Calculated properties

wurtzite GaN (space group P63mc), Mn on Ga's site next to interstitial Li, charge 0, spin 5/2, about Cs symmetry, nucleus: Ga with 4 N at 1.91 to 1.97 Å, 3.04 Å from the atom with the most spin; DD-PBE0 on HSE06 geometries; net spin within the atom's Voronoi cell: 0.009 electrons